| compound | symmetry | theory | shear elastic modulus [GPa] | E [GPa] |
|---|---|---|---|---|
| NaErTi2O6 | #26 | r²SCAN+rVV10 | 92 | 234 |
| Pd5Ge | C2/m | r2SCAN | 47 | 128 |